Simulation summary

Crystal; Case; Functional; Remark; avg. ICOHP (V–N back bonds, intact), before modification, surface V binding 1 added Cl [eV]; Final-state average ICOHP of the unbroken back bonds to N of surface V atoms having 1 added Cl neighbors [eV]
VN(100), bare before modification, with each of 3.0 N per nm² replaced by 3 Cl; A = 0.67 nm² per surface cell; r²SCAN+rVV10; "a rebuilt layer, which a real surface needn't reach; from a provisional projection; its electronic state is in doubt"; -3.43; -3.66